| formula | space group | functional | V/N [Å^3/atom] |
|---|---|---|---|
| BaSrCa2O2S2 | P3m1 | MACE-MPA-0 (machine-learned potential) | 25.2 |